Simulation summary

According to r2SCAN ΔSCF, an O atom (of a hydroxyl; neighbours Ga at 1.86 Å (which has 5 O), In at 2.16 Å (5 O); H at 1.026 Å; 1.03 Å from the defect) at interstitial H (charge +1; as a hydroxyl; nearest metals In at 2.3 Å, Ga at 2.4 Å, Ga at 2.7 Å, In at 3.0 Å and In at 3.2 Å) in amorphous In-Ga oxide (In:Ga = 2:1) (remark: a learned potential made the glass; without the cell's charged background, about 0.2 eV higher per unit of positive charge) has a core-electron binding energy shift ΔCEBE of O 1s from the O mean in the defect-free film of 1.20 eV.
At the PBEsol ΔSCF on HSE06 geometries level, an O atom (bonded to 2 Ge at 1.74 to 1.76 Å with an angle of 135°; 2.2 Å from the defect's centre; 0.2 Å into the amorphous GeO2 from the interface) at an O vacancy (charge 0; 0.9 Å into the Ge from the interface) in a stack of GeO2/Ge(001) (remark: atoms' shifts narrowly missed their lab check; one small model of the interface) shows a ΔE_B(O 1s) referenced to the average line position inside the a-GeO2 layer without the defect of -0.71 eV, a ΔE_init(O 1s) relative to the mean binding energy inside defect-free a-GeO2 of 0.04 eV and an O 1s final-state shift, referenced to the mean peak position in the interior of the pristine amorphous GeO2 of -0.75 eV.
According to r2SCAN ΔSCF, an O atom (of a hydroxyl; neighbours Ga at 1.96 Å (which has 6 O), Zn at 2.01 Å (4 O), Ga at 2.13 Å (5 O); H at 0.983 Å; 0.98 Å from the defect) at interstitial H (charge -1; as a hydroxyl; nearest metals Zn at 2.4 Å, Ga at 2.4 Å, Ga at 2.4 Å, Ga at 2.5 Å and Ga at 2.7 Å) in amorphous InGaZnO_x (In/Ga/Zn molar ratio 1/4/1) (remark: a learned potential made the glass; metals trap two of the electrons, and in HSE06 such forms are almost never as stable as charge +1; includes a lasting rearrangement of the glass; without the cell's charged background, about 0.2 eV higher per unit of positive charge) has a core-electron binding energy shift ΔCEBE of O 1s from the O mean in the defect-free film of 0.77 eV.
According to HSE06 ΔSCF on r2SCAN geometries, an O atom (neighbours In at 2.02 Å (which has 4 O), In at 2.08 Å (5 O), In at 2.32 Å (6 O), In at 2.44 Å (6 O); 2.48 Å from the defect) at an O vacancy (charge +2; the missing O was bonded to 3 In; nearest metals In at 2.3 Å, In at 2.3 Å, In at 2.4 Å, Zn at 3.1 Å and In at 3.6 Å) in amorphous indium zinc oxide with an atomic In:Zn ratio of 2:1 (remark: not checked against measurements; a learned potential made the glass; without the cell's charged background, about 0.2 eV higher per unit of positive charge) has a core-electron binding energy shift ΔCEBE of O 1s from the O mean in the defect-free film of 0.81 eV.
According to HSE06 ΔSCF on r2SCAN geometries, an O atom (neighbours Zn at 1.90 Å (which has 5 O), Zn at 1.94 Å (4 O), Zn at 1.95 Å (4 O)) in amorphous Ga-Zn oxide (Ga:Zn = 1:1) (defect-free, quenched sample 5) (remark: not checked against measurements; a learned potential made the glass) has a core-electron binding energy shift ΔCEBE of O 1s from the O mean in the defect-free film of -0.87 eV.
At the r2SCAN ΔSCF level, a nearest-neighbor Zn_{Ga}–S_{O} pair in beta-Ga2O3 in C2/m, No. 12 (charge +3, on the Ga site with 6 O at 1.94 to 2.08 Å and the O site with 4 Ga at 1.87 to 2.07 Å, atom: O with 1 S at 1.59 Å and 1 Ga at 1.93 Å, 1.6 Å from the defect) (remark: such values missed their lab check) shows an O 1s XPS chemical shift vs. the equivalent site in the defect-free crystal of 2.93 eV, a ΔE_B(O 1s) relative to the perfect-crystal O site average of 2.71 eV, an initial-state O 1s binding-energy shift with respect to the corresponding site in the pristine crystal of 2.89 eV and a final-state contribution to the O 1s core-level shift relative to the same site in the perfect crystal of 0.04 eV.
According to HSE06 ΔSCF on r2SCAN geometries, La on Hf's site next to Mg on Hf's site in HfZrO4 in Pc (polar orthorhombic phase, Hf and Zr in alternate (001) planes, charge -1, atom: O with 1 O at 1.51 Å, 1 Hf at 2.18 Å, 1 Mg at 2.23 Å and 1 Zr at 2.38 Å, 2.2 Å from the defect) (remark: such values missed their lab check) has an O 1s XPS chemical shift vs. the equivalent site in the defect-free crystal of 2.63 eV and a ΔE_B(O 1s) relative to the perfect-crystal O site average of 2.39 eV.
At the PBEsol ΔSCF on HSE06 geometries level, an O atom (bonded to 1 H at 0.98 Å and 2 Ga at 1.86 to 1.90 Å; bonded to the added H; 4.2 Å into the amorphous InGaZnO4 from the interface) at a Ga vacancy with added 2 H (charge +2; spin moment 1 μB; 2.3 Å into the amorphous InGaZnO4 from the interface) in a stack of amorphous HfO2 on amorphous InGaZnO4 (remark: atoms' shifts narrowly missed their lab check; one small model of the interface; the mean of any spin-split line; includes a wider rearrangement of the stack; atoms move off their sites) shows an O 1s core-level shift (CLS) referenced to the same atom in the defect-free cell of 1.44 eV.
At the HSE06 ΔSCF level, an O atom (bonded to 1 Ge at 1.77 Å and 2 Hf at 2.24 to 2.40 Å; 3.7 Å from the defect's centre; 0.8 Å into the amorphous HfO2 from the interface) at a Ge dangling bond (backed by three Ge) with added F (charge 0; at the interface) in a stack of HfO2/Ge(001) (remark: atoms' shifts narrowly missed their lab check; one small model of the interface) shows an O 1s core-level shift (CLS) referenced to the same atom in the defect-free cell of -0.10 eV.
According to PBEsol ΔSCF on HSE06 geometries, an O atom (bonded to 1 Al at 1.77 Å, 1 Ga at 1.94 Å and 1 In at 2.19 Å; 2.3 Å from the defect's centre; 0.2 Å into the amorphous InGaZnO4 from the interface) at an O vacancy (charge 0; 0.2 Å into the amorphous InGaZnO4 from the interface) in a stack of amorphous Al2O3 on amorphous InGaZnO4 (remark: atoms' shifts narrowly missed their lab check; one small model of the interface) has an O 1s core-level shift (CLS) referenced to the same atom in the defect-free cell of -0.12 eV, an initial-state component of the O 1s CLS vs. the same atom in the defect-free cell of 0.00 eV and a contribution of final-state screening to the oxygen 1s XPS shift compared with the same atom without the defect of -0.12 eV.
According to r2SCAN ΔSCF, a Fe_{i} center in α-Al2O3 in R-3c, No. 167 (charge +2, atom: O with 4 Al at 1.89 to 2.06 Å and 1 Fe at 1.95 Å, 2.0 Å from the defect) (remark: such values missed their lab check; the ground state's spin is unsure) has an O 1s core-level binding energy shift from the defect-free crystal of 1.28 eV, an initial-state term of ΔE_B(O 1s) (defective minus perfect crystal) of 1.65 eV and a final-state contribution to the O 1s core-level shift relative to the perfect crystal of -0.37 eV.
At the r2SCAN ΔSCF level, an O atom (bonded to 1 Hf at 1.98 Å and 1 Zr at 1.99 Å with an angle of 153°; 2.8 Å from the defect's centre; 4.2 Å into the orthorhombic Hf0.5Zr0.5O2 from the electrode's outer plane that the polarization points away from) at N on O's site (1.8 Å into the orthorhombic Hf0.5Zr0.5O2 from the electrode's outer plane that the polarization points away from) in a stack of orthorhombic Hf0.5Zr0.5O2 between W(001) electrodes (remark: atoms' shifts narrowly missed their lab check; one small model of the interface; the shift's zero is unsure by a few tenths of an eV) shows an O 1s core-level shift from the average 3–5.5 Å-from-metal line of undefected orthorhombic Hf0.5Zr0.5O2 of -0.95 eV.
According to r2SCAN ΔSCF on HSE06 geometries, an O atom (bonded to 2 Si at 1.60 to 1.62 Å with an angle of 116°; 2.6 Å from the defect's centre; 4.1 Å into the amorphous Si2N2O from the other interface) at a Si dangling bond (backed by two N and one O) with added OH (charge 0; 3.9 Å into the amorphous Si2N2O from the interface) in a stack of Si2N2O/Si(001) (remark: atoms' shifts narrowly missed their lab check; one small model of the interface) has a ΔE_B(O 1s) referenced to the average line position inside the a-Si2N2O layer without the defect of 0.73 eV.
At the LAK ΔSCF on r2SCAN geometries level, an O atom (of a hydroxyl; neighbours Ga at 1.93 Å (which has 5 O), Ga at 1.93 Å (4 O); H at 0.970 Å; 0.97 Å from the defect) at interstitial H (charge +1; as a hydroxyl; nearest metals Ga at 2.5 Å, Ga at 2.5 Å, Zn at 2.9 Å, In at 3.0 Å and In at 4.0 Å) in amorphous InGaZnO_x (In/Ga/Zn molar ratio 1/2/1) (remark: a learned potential made the glass; includes a lasting rearrangement of the glass; without the cell's charged background, about 0.2 eV higher per unit of positive charge) shows a core-electron binding energy shift ΔCEBE of O 1s from the O mean in the defect-free film of 2.23 eV.
At the HSE06 ΔSCF level, an O atom (bonded to 2 Si at 1.62 to 1.64 Å with an angle of 129°; 2.8 Å from the defect's centre; 4.9 Å into the amorphous SiO2 from the interface) at a Si dangling bond (backed by three O) with added OH (charge 0; 5.4 Å into the amorphous SiO2 from the interface) in a stack of (001) silicon with a nitrided SiO2 dielectric (remark: atoms' shifts narrowly missed their lab check; one small model of the interface) shows an O 1s core-level shift (CLS) referenced to the same atom in the defect-free cell of 0.35 eV.
At the r2SCAN ΔSCF on r2SCAN+rVV10 geometries level, an O atom (bonded to C) of intact adsorbed COS on clean Ru(0001) (adsorbate coverage of 0.99 per nm²) (remark: not checked against measurements; at best metastable, as a reacted form is lower) shows an O 1s BE shift (after adding the work function of the surface without adsorbates, reference: O attached to C in COS vapor) of -2.56 eV, an O 1s BE shift, initial-state part (adsorbate-free surface WF added, reference: O bonded to C in gas-phase COS) of 1.08 eV and an O 1s BE shift due to final-state effects, referenced to O bound to C in COS vapor (WF of the adsorbate-free surface added to the BE) of -3.64 eV.
At the HSE06 ΔSCF on r2SCAN geometries level, an O atom (neighbours Zn at 2.06 Å (which has 4 O), In at 2.17 Å (5 O), In at 2.22 Å (6 O), In at 2.33 Å (5 O); 2.49 Å from the defect) at an O vacancy (charge 0; the missing O was bonded to 3 In and 1 Zn; nearest metals In at 2.1 Å, Zn at 2.1 Å, In at 2.1 Å, In at 2.4 Å and In at 3.8 Å) in amorphous indium zinc oxide with an atomic In:Zn ratio of 5:1 (remark: not checked against measurements; a learned potential made the glass; it may ionize in a larger cell) shows a core-electron binding energy shift ΔCEBE of O 1s from the O mean in the defect-free film of 0.33 eV.
According to HSE06 ΔSCF on r2SCAN geometries, an O atom (neighbours Ga at 1.87 Å (which has 4 O), Zn at 1.89 Å (3 O), In at 2.08 Å (5 O); 3.74 Å from the defect) at an O vacancy holding one H (charge -1; as H on metal; the missing O was bonded to 2 In, 1 Ga and 1 Zn; nearest metals Ga at 2.1 Å, In at 2.2 Å, Zn at 2.2 Å, In at 2.4 Å and Zn at 3.2 Å) in amorphous InGaZnO_x (In/Ga/Zn molar ratio 1/3/2) (remark: not checked against measurements; a learned potential made the glass; it may ionize in a larger cell; metals trap two of the electrons, and in HSE06 such forms are almost never as stable as charge +1; without the cell's charged background, about 0.2 eV higher per unit of positive charge) has a core-electron binding energy shift ΔCEBE of O 1s from the O mean in the defect-free film of -0.38 eV.
According to HSE06 ΔSCF on r2SCAN geometries, an O atom (neighbours Ga at 1.85 Å (which has 5 O), Zn at 2.15 Å (4 O), In at 2.23 Å (6 O), In at 2.25 Å (5 O); 2.44 Å from the defect) at an O vacancy (charge +2; the missing O was bonded to 2 In and 1 Ga; nearest metals Ga at 2.3 Å, In at 2.5 Å, Zn at 2.6 Å, In at 2.9 Å and Zn at 3.2 Å) in InGaZnO4 quenched into the amorphous state at 3 K ps⁻¹ (remark: not checked against measurements; a learned potential made the glass; includes a lasting rearrangement of the glass; without the cell's charged background, about 0.2 eV higher per unit of positive charge) has a core-electron binding energy shift ΔCEBE of O 1s from the O mean in the defect-free film of 0.40 eV.
At the HSE06 ΔSCF level, an O atom (bonded to 3 Al at 1.80 to 1.87 Å; 2.6 Å from the defect's centre; 2.8 Å into the amorphous Al2O3 from the interface at the Si face (0001) of 4H-SiC) at interstitial H (charge -1; 2.8 Å into the amorphous Al2O3 from the interface at the Si face (0001) of 4H-SiC) in a stack of Al2O3 on 4H-SiC(0001) (remark: atoms' shifts narrowly missed their lab check; one small model of the interface; includes a wider rearrangement of the stack; atoms move off their sites) shows an O 1s core-level shift (CLS) referenced to the same atom in the defect-free cell of -1.38 eV.
According to HSE06 ΔSCF, an O atom (bonded to 2 Si at 1.62 to 1.67 Å with an angle of 129°; 1.9 Å from the defect's centre; 5.2 Å into the amorphous Si4O5N2 from the other interface) at a Si dangling bond (backed by two N and one O) with added F (charge 0; 4.1 Å into the amorphous Si4O5N2 from the interface) in a stack of Si4O5N2/Si(001) (remark: atoms' shifts narrowly missed their lab check; one small model of the interface) has an O 1s core-level shift (CLS) referenced to the same atom in the defect-free cell of 0.32 eV.
According to HSE06 ΔSCF on r2SCAN geometries, an O atom (neighbours In at 2.14 Å (which has 6 O), In at 2.17 Å (5 O), In at 2.20 Å (6 O), Zn at 2.38 Å (5 O); 2.68 Å from the defect) at interstitial H (charge -1; as H on metal; nearest metals Zn at 1.7 Å, In at 1.9 Å, Zn at 2.6 Å, In at 3.2 Å and In at 3.3 Å) in amorphous In-Ga-Zn oxide (In:Ga:Zn = 5:1:3) (remark: not checked against measurements; a learned potential made the glass; usually not the lowest form at this charge; includes a lasting rearrangement of the glass; without the cell's charged background, about 0.2 eV higher per unit of positive charge) has a core-electron binding energy shift ΔCEBE of O 1s from the O mean in the defect-free film of -0.78 eV.
According to HSE06 ΔSCF on r2SCAN geometries, an O atom (of a hydroxyl; neighbours In at 2.19 Å (which has 5 O), In at 2.31 Å (6 O), In at 2.47 Å (5 O); H at 0.974 Å; 0.97 Å from the defect) at interstitial H (charge +1; as a hydroxyl; nearest metals In at 2.6 Å, In at 2.7 Å, In at 3.1 Å, In at 3.3 Å and In at 3.4 Å) in amorphous In2O3 (remark: a learned potential made the glass; includes a lasting rearrangement of the glass; without the cell's charged background, about 0.2 eV higher per unit of positive charge) has a core-electron binding energy shift ΔCEBE of O 1s from the O mean in the defect-free film of 1.19 eV.
According to r2SCAN ΔSCF on r2SCAN+rVV10 geometries, an O atom (in C10H24N3O3W; bonded to H and O; accepting 2 H bonds from O, donating an H bond to O) of the adsorbed product of the step O-W(NtBu)2(NMe2)* + O3 → O-W(NtBu)2(NMeCH2-OOOH)* (earlier: W(NtBu)2(NMe2)2 binds at O-H and loses NMe2 as HNMe2) on (101)-oriented α-cristobalite SiO2 with a single-silanol surface concentration of 4.9 × 10¹⁴ cm⁻² (adsorbate coverage of 0.61 per nm²) (remark: not checked against measurements; the product may have lower forms; less sure, as electrons probably drifted into a level that the hole pulls down) has an O 1s binding energy shift relative to O bonded to O in gas-phase O3 of -2.49 eV and an O 1s binding-energy shift due to final-state effects (relative to O bonded to O in O3 gas) of -1.78 eV.
According to HSE06 ΔSCF on HSE06+D3(BJ) geometries, an O atom (bonded to 3 Hf at 2.02 to 2.07 Å; 5.0 Å from the defect's centre; 4.8 Å into the amorphous HfO2 from the other interface) at an O vacancy (charge 0; 4.2 Å into the amorphous HfO2 from the interface) in a stack of a-HfO2 on monolayer MoS2 (remark: atoms' shifts narrowly missed their lab check; one small model of the interface) has a ΔE_B(O 1s) referenced to the average line position inside the a-HfO2 layer without the defect of 0.28 eV.
At the r2SCAN ΔSCF level, a random atom in amorphous In-Ga oxide (In:Ga = 3:1) (defect-free) (remark: not checked against measurements; a learned potential made the glass) shows a mean O 1s binding energy of the 11 sites bound to 3 In minus that of all O atoms in the defect-free film of -0.29 eV, a mean O 1s binding-energy shift of the 16 sites coordinated by 3 In and 1 Ga, referenced to the mean for O in the defect-free film of 0.32 eV, a mean O 1s binding energy of the 11 sites bound to 4 In minus that of all O atoms in the defect-free film of 0.07 eV and a mean O 1s binding-energy shift of the 8 sites coordinated by 1 In and 2 Ga, referenced to the mean for O in the defect-free film of 0.04 eV.
At the HSE06 ΔSCF level, an O atom (bonded to 2 Si at 1.63 to 1.64 Å with an angle of 129°; 2.7 Å from the defect's centre; 0.5 Å into the amorphous SiO2 from the interface) at N on C's site with added H (charge 0; 2.1 Å into the 4H-SiC from the interface) in a stack of SiO2/4H-SiC(11-20) stack (remark: atoms' shifts narrowly missed their lab check; one small model of the interface) shows a ΔE_B(O 1s) referenced to the average line position inside the a-SiO2 layer without the defect of -0.56 eV.
At the HSE06 ΔSCF on r2SCAN geometries level, the O atom (of those within 4 Å) whose 1s level changes most at an O vacancy (charge 0) in amorphous indium gallium oxide with an atomic In:Ga ratio of 1:1 (remark: not checked against measurements; a learned potential made the glass; some sites may ionize in a larger cell; some sites aren't minima in HSE06; some sites include a lasting rearrangement of the glass) shows a mean O 1s binding energy of 32 sites minus that of all O atoms in the defect-free film of -0.07 eV, an E_b(O 1s, lowest of 32 sites) − E_b(O 1s, defect-free film mean) of -0.94 eV, a maximum ΔE_B(O 1s) over 32 sites, referenced to the mean for O in the defect-free film of 1.23 eV, a 1σ spread of the O 1s core-level binding-energy shift over 32 sites of 0.52 eV, a mean O 1s binding energy of the 5 sites bound to 3 Ga minus that of all O atoms in the defect-free film of 0.86 eV and a mean O 1s binding-energy shift of the 11 sites coordinated by 2 In and 1 Ga, referenced to the mean for O in the defect-free film of -0.32 eV.
According to HSE06 ΔSCF on r2SCAN geometries, an O atom (of a hydroxyl; neighbours In at 2.14 Å (which has 6 O), In at 2.21 Å (5 O); H at 0.985 Å; 0.99 Å from the defect) at interstitial H (charge -1; as a hydroxyl; nearest metals In at 2.6 Å, In at 2.7 Å, In at 2.7 Å, In at 3.0 Å and In at 3.1 Å) in amorphous In-Ga-Zn oxide (In:Ga:Zn = 4:1:1) (remark: a learned potential made the glass; it may ionize in a larger cell; metals trap two of the electrons, and in HSE06 such forms are almost never as stable as charge +1; without the cell's charged background, about 0.2 eV higher per unit of positive charge) has a core-electron binding energy shift ΔCEBE of O 1s from the O mean in the defect-free film of 0.81 eV.
At the HSE06 ΔSCF on HSE06+D3(BJ) geometries level, an O atom (bonded to 3 Hf at 2.11 to 2.18 Å; 2.3 Å from the defect's centre; 6.3 Å into the amorphous HfO2 from the other interface) at an O vacancy (charge +2; 6.2 Å into the amorphous HfO2 from the interface) in a stack of a-HfO2 on monolayer WS2 (remark: atoms' shifts narrowly missed their lab check; one small model of the interface; includes a wider rearrangement of the stack) shows a ΔE_B(O 1s) referenced to the average line position inside the a-HfO2 layer without the defect of -0.06 eV.
At the r2SCAN ΔSCF level, an O atom (neighbours Zn at 1.91 Å (which has 4 O), Zn at 1.98 Å (5 O), In at 2.06 Å (3 O); 1.89 Å from the defect) at an O vacancy with one H 4.2 Å away (charge -1; as H on metal; the missing O was bonded to 2 In and 2 Zn; the metals nearest to the vacant site are In at 1.6 Å, Zn at 2.0 Å, Zn at 2.5 Å, In at 3.1 Å and Zn at 3.3 Å) in amorphous indium zinc oxide with an atomic In:Zn ratio of 1:2 (remark: not checked against measurements; a learned potential made the glass; it may ionize in a larger cell; metals trap two of the electrons, and in HSE06 such forms are almost never as stable as charge +1; without the cell's charged background, about 0.2 eV higher per unit of positive charge) shows a core-electron binding energy shift ΔCEBE of O 1s from the O mean in the defect-free film of -1.01 eV.
At the r2SCAN ΔSCF level, a nearest-neighbor O_{i}–Y_{La} pair in hexagonal La2O3 in P-3m1, No. 164 (charge -2, on the O site with 4 La at 2.37 to 2.45 Å, atom: O with 4 La at 2.26 to 3.06 Å and 4 O at 2.69 to 2.85 Å, part of the defect) (remark: such values missed their lab check) shows a ΔE_B(O 1s) relative to the perfect-crystal O site average of -0.66 eV, an initial-state contribution to the O 1s core-level shift relative to the average over O sites in the perfect crystal of -0.66 eV and a final-state contribution to the O 1s core-level shift relative to the average over O sites in the perfect crystal of 0.00 eV.